Task: estimate the HSE06 result for Ta substituting for Si in 4H-SiC (4H polytype, silicon k site, 0 charge state, spin-1/2, approximate point group C1) (remark: not fully relaxed).
Answer: net unpaired spin on all carbon atoms combined 0.19 electrons, net unpaired spin on all silicon atoms combined 0.20 electrons and net unpaired spin on all tantalum atoms combined 0.60 electrons